Calculations on Si-terminated C49-TiSi2(021) (lattice parameters a < c < b) covered with atomic carbon (slab area 1.36 × 10⁻¹⁴ cm² per cell) with optB88-vdW//rev-vdW-DF2 (remark: not checked against measurements; the surface itself rearranges) yield a mean reaction energy per adsorbate for forming the adlayer from CH4(g) and H2(g), at 9.6 nm⁻² of 1.85 eV and a mean reaction energy per adsorbate for forming the adlayer from CH4(g) and H2(g), at 11.1 nm⁻² of 1.92 eV.
Calculations on an adlayer of Cp on Al/Sc-terminated Al3Sc(111) (1.16 nm² cell) with optB88-vdW//rev-vdW-DF2 (remark: not checked against measurements; at best metastable in rev-vdW-DF2; a forced packing, past saturation) yield a mean reaction energy per adsorbate for forming the adlayer from CH4(g) and H2(g), at 4.3 nm⁻² of 5.35 eV.
With r2SCAN+rVV10//rev-vdW-DF2, we obtain for an adlayer of Cp on Al/Ni-terminated NiAl(110) (0.94 nm² cell) (remark: not checked against measurements) a mean reaction energy per adsorbate for forming the adlayer from CH4(g) and H2(g), at 1.1 nm⁻² of 5.90 eV, a mean reaction energy per adsorbate for forming the adlayer from CH4(g) and H2(g), at 2.1 nm⁻² of 5.98 eV, a mean reaction energy per adsorbate for forming the adlayer from CH4(g) and H2(g), at 3.2 nm⁻² of 6.28 eV, a mean reaction energy per adsorbate for forming the adlayer from CH4(g) and H2(g), at 4.3 nm⁻² of 6.39 eV and a mean reaction energy per adsorbate for forming the adlayer from CH4(g) and H2(g), at 5.3 nm⁻² of 7.07 eV.
Calculations on adsorbed layer of F atoms on Si/Ti-terminated Ti5Si3(0001) (slab area 1.44 × 10⁻¹⁴ cm² per cell) with rev-vdW-DF2 (remark: not checked against measurements; the surface itself rearranges; at best metastable in rev-vdW-DF2; the program warned about an electronic state; may be far too high, as forms that rebuild the surface were set aside) yield a mean formation energy per adsorbate at 18.1 per nm², against F2(g) of -3.71 eV.
With r2SCAN+rVV10//rev-vdW-DF2, we obtain for a layer of adsorbed C5H7O2 on a Mo(111) slab (1.55 nm² cell, acac: acetylacetonate) (remark: not checked against measurements) an integral formation energy per adsorbate at 0.6 nm⁻² coverage, vs. CH4(g), H2O(g) and H2(g) of 2.64 eV, an integral formation energy per adsorbate at 1.9 nm⁻² coverage, vs. CH4(g), H2O(g) and H2(g) of 2.50 eV, an integral formation energy per adsorbate at 2.6 nm⁻² coverage, vs. CH4(g), H2O(g) and H2(g) of 2.79 eV, an integral formation energy per adsorbate at 3.2 nm⁻² coverage, vs. CH4(g), H2O(g) and H2(g) of 3.09 eV and an integral formation energy per adsorbate at 3.9 nm⁻² coverage, vs. CH4(g), H2O(g) and H2(g) of 3.51 eV.
With optB88-vdW//rev-vdW-DF2, we obtain for NH2/RuSi(110), CsCl-type, Ru/Si-terminated surface (slab area 0.97 × 10⁻¹⁴ cm² per cell) (remark: not checked against measurements; at best metastable in rev-vdW-DF2; lies above a mixture of thinner and denser layers in rev-vdW-DF2) a mean reaction energy per adsorbate for forming the adlayer from NH3(g) and H2(g), at 13.4 nm⁻² of 0.16 eV.
Calculations on Ru(0001) slab with an Al(CH3) adsorbate layer (slab area 1.02 × 10⁻¹⁴ cm² per cell) with RPBE//rev-vdW-DF2 (remark: not checked against measurements; lies above a mixture of thinner and denser layers in rev-vdW-DF2) yield a mean formation energy per adsorbate at 2.9 per nm², against Al(s), CH4(g) and H2(g) of -0.73 eV and a mean formation energy per adsorbate at 3.9 per nm², against Al(s), CH4(g) and H2(g) of -0.77 eV.
With rev-vdW-DF2, we obtain for an adlayer of CH3C on Ir(111) (1.03 nm² cell) (remark: a forced packing, past saturation) a mean reaction energy per adsorbate for forming the adlayer from CH4(g) and H2(g), at 10.7 nm⁻² of 1.55 eV and a mean reaction energy per adsorbate for forming the adlayer from CH4(g) and H2(g), at 11.6 nm⁻² of 1.83 eV.
Calculations on an adlayer of atomic Ta on Si-terminated TaSi2(10-12) (1.53 nm² cell) with RPBE//rev-vdW-DF2 (remark: not checked against measurements) yield an average formation energy per adsorbate at a coverage of 0.7 nm⁻², relative to bulk Ta of 0.74 eV.
With r2SCAN+rVV10//rev-vdW-DF2, we obtain for an adsorbate layer of SiF on Mo5Si3(110) with Si termination (slab area 1.01 × 10⁻¹⁴ cm² per cell) (remark: not checked against measurements) an integral formation energy per adsorbate at 1.0 nm⁻² coverage, vs. HF(g), SiH4(g) and H2(g) of -1.69 eV, an integral formation energy per adsorbate at 4.0 nm⁻² coverage, vs. HF(g), SiH4(g) and H2(g) of -1.60 eV, an integral formation energy per adsorbate at 8.0 nm⁻² coverage, vs. HF(g), SiH4(g) and H2(g) of -1.53 eV, an integral formation energy per adsorbate at 9.9 nm⁻² coverage, vs. HF(g), SiH4(g) and H2(g) of -1.45 eV and an integral formation energy per adsorbate at 11.9 nm⁻² coverage, vs. HF(g), SiH4(g) and H2(g) of -1.26 eV.
With r2SCAN+rVV10//rev-vdW-DF2, we obtain for an adlayer of atomic C on Si-terminated IrSi(011) (axes b < a < c) (1.57 nm² cell) (remark: not checked against measurements) a mean reaction energy per adsorbate for forming the adlayer from CH4(g) and H2(g), at 0.6 nm⁻² of 2.96 eV and a mean reaction energy per adsorbate for forming the adlayer from CH4(g) and H2(g), at 2.5 nm⁻² of 2.92 eV.
With optB88-vdW//rev-vdW-DF2, we obtain for Ni(111) slab with a SiH adsorbate layer (slab area 0.85 × 10⁻¹⁴ cm² per cell) (remark: not checked against measurements; lies above a mixture of thinner and denser layers in rev-vdW-DF2) a mean reaction energy per adsorbate for forming the adlayer from SiH4(g) and H2(g), at 10.6 nm⁻² of -0.98 eV.
With r2SCAN+rVV10//rev-vdW-DF2, we obtain for an adlayer of SiF on Si-terminated PtSi(011) (axes b < a < c) (1.58 nm² cell) (remark: not checked against measurements; the surface itself rearranges) an integral formation energy per adsorbate at 10.8 nm⁻² coverage, vs. HF(g), SiH4(g) and H2(g) of -1.46 eV.
With optB88-vdW//rev-vdW-DF2, we obtain for atomic N adsorbed on Al-terminated γ-TiAl(110) (slab area 1.37 × 10⁻¹⁴ cm² per cell) (remark: not checked against measurements; lies above a mixture of thinner and denser layers in rev-vdW-DF2) a mean formation energy per adsorbate at 4.4 per nm², against N2(g) of -1.87 eV.
Calculations on Rh(111) slab with an Al(CH3) adsorbate layer (slab area 1.01 × 10⁻¹⁴ cm² per cell) with rev-vdW-DF2 (remark: not checked against measurements) yield a mean formation energy per adsorbate at 1.0 per nm², against Al(s), CH4(g) and H2(g) of -1.35 eV, a mean formation energy per adsorbate at 4.0 per nm², against Al(s), CH4(g) and H2(g) of -1.47 eV, a mean formation energy per adsorbate at 6.0 per nm², against Al(s), CH4(g) and H2(g) of -1.48 eV, a mean formation energy per adsorbate at 7.0 per nm², against Al(s), CH4(g) and H2(g) of -1.48 eV, a mean formation energy per adsorbate at 7.9 per nm², against Al(s), CH4(g) and H2(g) of -1.44 eV and a mean formation energy per adsorbate at 8.9 per nm², against Al(s), CH4(g) and H2(g) of -1.35 eV.
Calculations on Cu(111) slab with a CHC adsorbate layer (slab area 0.9 × 10⁻¹⁴ cm² per cell) with rev-vdW-DF2 yield a mean reaction energy per adsorbate for forming the adlayer from CH4(g) and H2(g), at 13.3 nm⁻² of 4.99 eV.